Calculated properties

| Formula | Symmetry | Case | Method | Remark | Result |
|---|---|---|---|---|---|
| Cs2Lu3Zn5Ge5 | P3m1 | - | r2SCAN | - | magnetic moment 0.0 Bohr magnetons per atom |
| NaY₂Po₃ | #164 | - | r²SCAN+rVV10 | - | density 7.05 g/cm3; formation energy ΔE_cp relative to the most competing phases 19 meV atom⁻¹; E_coh per atom 4.11 eV per atom; total DOS at the Fermi energy 0.29 per eV per atom |
| RbAgTe | P4/nmm | - | r²SCAN+rVV10 | - | V/N 32 Å³/atom |
| K₃AsI | #187 | nonmagnetic calculation | r²SCAN+rVV10 | - | density 2.57 g/cm3; E_coh per atom 2.26 eV per atom; total DOS at the Fermi energy 0.299 per eV per atom |
| tetragonal silicon(IV) sulfide | #122 | - | HSE06 | - | calculated bandgap energy 4.1 eV |
| CsAlGeS4 | I-4 | - | r²SCAN+rVV10 | without LO-TO splitting | ω_max(Γ) 495 1/cm |
| ReOs₃ | #194 | - | PBEsol | - | intrinsic coherence length ξ_0 5304 nm; product λ⟨ω²⟩ of EPC constant and mean square phonon frequency 153 meV²; London magnetic penetration depth of the defect-free crystal 39 nm; logarithmically averaged phonon energy ħω_log 20.1 meV |
| In₂AlAsTe₃ | #25 | - | HSE06 | - | calculated bandgap energy 0.6 eV |
| LiBiO₂ | #62 | - | r²SCAN+D4 | - | DOS effective mass of electrons m_de 0.78 m₀; minimum CB to CB+1 separation ΔE_min around the CBM 0.00 eV; smallest principal value of the conduction-band effective mass tensor 0.24 m₀; largest principal value of the conduction-band effective mass tensor 2.16 m₀; energy of the next band above the CBM at the same k-point, relative to the CBM 0.12 eV; hole DOS mass 1.74 m₀ |
| Ti3CdB4 | R-3m | compare: mixture | BEEF-vdW against the same mixture | - | BEEF-vdW decomposition energy ΔE_d (compound minus competing-phase mixture) 32 meV atom⁻¹ |
| Y₂ScSi₂ | #127 | - | r2SCAN | - | magnetic moment 0.1 Bohr magnetons per atom |
| VRh | #65 | - | r2SCAN | - | density 9.51 g/cm3; formation energy ΔE_cp relative to the most competing phases -43 meV atom⁻¹; E_coh per atom 5.50 eV per atom; total DOS at the Fermi energy 0.46 per eV per atom |
| sodium iodide (NaI) | #166 | - | r²SCAN+rVV10 | - | magnetic moment 0.0 Bohr magnetons per atom |
| Mg₂ZnBN₃ | #187 | - | r²SCAN+rVV10 with independent particles and HSE06's gap | - | ion-clamped dielectric constant within the independent-particle approximation (IPA) 4.12; spread of the absorption onset energy E_onset between polarisations 2.66 eV; maximum theoretical power conversion efficiency (PCE) of a solar absorber layer 500 nm thick 19.1 %; α at λ = 589 nm 0.00 per μm |
| MgAlSbTe | #31 | - | HSE06 | - | calculated minimum direct band gap 2.33 eV |
| InGaBr2 | Pmma | - | r2SCAN | - | effective mass of electrons 0.26 m₀ |